Computed values

When SrLu2HfO6 (space group R-3) is calculated with LAK, the formation energy is -3.67 eV atom⁻¹.